Calculated properties

GGA-PBEsol gives Mg₂ScZn (P4mm) an elastic stiffness coefficient c33 of 66.12 GPa, an elastic stiffness coefficient c44 of 50.05 GPa, a direction-averaged Drude plasma frequency of 4.780 eV, a Drude plasma frequency for light polarized in the basal plane of 5.007 eV, a c-axis Drude plasma frequency of 4.291 eV and a ρ_0λ averaged over transport directions of 11.15 10⁻¹⁶ Ω m².
GGA-PBEsol gives BaSrWMoO₈ (I-4) an elastic stiffness coefficient c33 of 91.12 GPa, an elastic stiffness coefficient c44 of 29.08 GPa, a highest zone-center phonon frequency of the computed cell of 921.6 cm-1, an energy of mixing ΔE_mix (reference states: Ba₂WMoO₈ and Sr₂WMoO₈, both in space group I-4) of 9.069 meV atom⁻¹, a ν (Hill average) of 0.312 and a longitudinal sound velocity v_l (polycrystalline) of 4.289 km s⁻¹.
GGA-PBEsol gives CaZn4Si3 (P4/mmm) an elastic stiffness coefficient c33 of 116.1 GPa, an elastic stiffness coefficient c44 of 46.41 GPa, a ν (Hill average) of 0.336, a longitudinal sound velocity v_l (polycrystalline) of 5.040 km s⁻¹, a transverse sound velocity v_t of the polycrystalline aggregate of 2.504 km s⁻¹ and a Debye characteristic temperature from elastic data of 324.6 K.
HISS predicts that SrAl2HfO6 (R3) has an elastic stiffness coefficient c33 of 283.2 GPa, an elastic stiffness coefficient c44 of 87.36 GPa, a ν (Hill average) of 0.252, a longitudinal sound velocity v_l (polycrystalline) of 6.955 km s⁻¹, a transverse sound velocity v_t of the polycrystalline aggregate of 4.004 km s⁻¹ and a Debye characteristic temperature from elastic data of 606.1 K.
LDA predicts that BeAgVO₄ (I-4) has an elastic stiffness coefficient c33 of 111.3 GPa, an elastic stiffness coefficient c44 of 26.05 GPa, a ν (Hill average) of 0.353, a longitudinal sound velocity v_l (polycrystalline) of 5.349 km s⁻¹, a transverse sound velocity v_t of the polycrystalline aggregate of 2.551 km s⁻¹ and a Debye characteristic temperature from elastic data of 371.5 K.
GGA-PBEsol predicts that Ti₆GaN (R-3) has an elastic stiffness coefficient c33 of 258.9 GPa, an elastic stiffness coefficient c44 of 57.62 GPa, a ν (Hill average) of 0.302, a longitudinal sound velocity v_l (polycrystalline) of 6.529 km s⁻¹, a transverse sound velocity v_t of the polycrystalline aggregate of 3.475 km s⁻¹ and a Debye characteristic temperature from elastic data of 471.0 K.
rVV10 gives Ag₂HOCl (P4mm) an elastic stiffness coefficient c33 of 34.56 GPa, an elastic stiffness coefficient c44 of 5.27 GPa and a ν (Hill average) of 0.456.
GGA-PBEsol gives Pb₂CGe (R3m) an elastic stiffness coefficient c33 of 98.29 GPa, an elastic stiffness coefficient c44 of 20.24 GPa, a ν (Hill average) of 0.330, a longitudinal sound velocity v_l (polycrystalline) of 3.175 km s⁻¹, a transverse sound velocity v_t of the polycrystalline aggregate of 1.599 km s⁻¹ and a Debye characteristic temperature from elastic data of 183.4 K.
GGA-PBEsol gives TiTa2N (P4/nmm) an elastic stiffness coefficient c33 of 332.7 GPa, an elastic stiffness coefficient c44 of 68.95 GPa, a ν (Hill average) of 0.352, a longitudinal sound velocity v_l (polycrystalline) of 5.007 km s⁻¹, a transverse sound velocity v_t of the polycrystalline aggregate of 2.391 km s⁻¹ and a Debye characteristic temperature from elastic data of 333.5 K.
GGA-PBEsol predicts that ZrMo₅C₆ (P4/mmm) has an elastic stiffness coefficient c33 of 715.4 GPa, an elastic stiffness coefficient c44 of 126.0 GPa, a ν (Hill average) of 0.276, a longitudinal sound velocity v_l (polycrystalline) of 8.176 km s⁻¹, a transverse sound velocity v_t of the polycrystalline aggregate of 4.548 km s⁻¹ and a Debye characteristic temperature from elastic data of 688.1 K.
GGA-PBEsol predicts that Nb₄CuIn (I422) has an elastic stiffness coefficient c33 of 265.9 GPa, an elastic stiffness coefficient c44 of 83.89 GPa, a ν (Hill average) of 0.318, a longitudinal sound velocity v_l (polycrystalline) of 5.511 km s⁻¹, a transverse sound velocity v_t of the polycrystalline aggregate of 2.847 km s⁻¹ and a Debye characteristic temperature from elastic data of 366.1 K.
GGA-PBEsol predicts that Ta₃Mo₅ (P4/mmm) has an elastic stiffness coefficient c33 of 434.9 GPa, an elastic stiffness coefficient c44 of 95.95 GPa, a ν (Hill average) of 0.311, a longitudinal sound velocity v_l (polycrystalline) of 5.527 km s⁻¹, a transverse sound velocity v_t of the polycrystalline aggregate of 2.894 km s⁻¹ and a Debye characteristic temperature from elastic data of 382.0 K.
GGA-PBEsol predicts that Ti₂CAs (P6₃/mmc) has an elastic stiffness coefficient c33 of 315.5 GPa, an elastic stiffness coefficient c44 of 158.5 GPa, a ν (Hill average) of 0.294, a longitudinal sound velocity v_l (polycrystalline) of 7.121 km s⁻¹, a transverse sound velocity v_t of the polycrystalline aggregate of 3.847 km s⁻¹ and a Debye characteristic temperature from elastic data of 545.0 K.
GGA-PBEsol gives HfTiAg₄Al₂ (P-6m2) an elastic stiffness coefficient c33 of 230.2 GPa, an elastic stiffness coefficient c44 of 48.46 GPa, a ν (Hill average) of 0.320, a longitudinal sound velocity v_l (polycrystalline) of 4.806 km s⁻¹, a transverse sound velocity v_t of the polycrystalline aggregate of 2.472 km s⁻¹ and a Debye characteristic temperature from elastic data of 318.2 K.
HSEsol predicts that BaIn2H2 (P-3m1) has an elastic stiffness coefficient c33 of 46.84 GPa, an elastic stiffness coefficient c44 of 35.42 GPa, a ν (Hill average) of 0.162, a longitudinal sound velocity v_l (polycrystalline) of 3.765 km s⁻¹, a transverse sound velocity v_t of the polycrystalline aggregate of 2.391 km s⁻¹ and a Debye characteristic temperature from elastic data of 287.1 K.
HSE gives CaLa₂Ga₃ (P4/mmm) an elastic stiffness coefficient c33 of 73.77 GPa, an elastic stiffness coefficient c44 of 38.00 GPa, a ν (Hill average) of 0.245, a longitudinal sound velocity v_l (polycrystalline) of 3.958 km s⁻¹, a transverse sound velocity v_t of the polycrystalline aggregate of 2.302 km s⁻¹ and a Debye characteristic temperature from elastic data of 256.0 K.